KBa2BiO in P4/mmm, neutral K vacancy, 40-atom cell, from the pure elements
functional: GGA-PBEsol
ΔE$_f$: 1.39 eV

NbTi2Si2C5 in P3m1, neutral C-on-Si antisite (site 1 of 2), 30-atom cell, from the pure elements
functional: r2SCAN+SOC
ΔE$_f$: 4.53 eV